Computed values

* NH3-covered Rh(100), simulation cell of 1.16 nm² in the surface plane: harmonic free energies on rev-vdW-DF2 (remark: rough, and ignores reactions) equilibrium adlayer density at 200 °C in 10 Pa NH3 0.9 per nm², equilibrium adlayer density at 300 °C in 10 Pa NH3 0.0 per nm², equilibrium adlayer density at 400 °C in 10 Pa NH3 0.0 per nm²
* an adlayer of NH3 on Al/Ru-terminated RuAl(110), 1.01 nm² cell: harmonic free energies on rev-vdW-DF2 (remark: not checked against measurements; rough, and ignores reactions) equilibrium adlayer density at 200 °C in 10 Pa NH3 0.0 per nm², equilibrium adlayer density at 300 °C in 10 Pa NH3 0.0 per nm², equilibrium adlayer density at 400 °C in 10 Pa NH3 0.0 per nm²